Formula & Symmetry & Theory & Remark & Energy of mixing from Ti2CF2 and Ti2SiF2 in the P-3m1 structure [meV/atom] \\
\hline
Ti$_6$Si$_2$CF$_6$ & No. 162 & LDA & doubtful: it includes the strain energy of another functional's geometry & 177.5 \\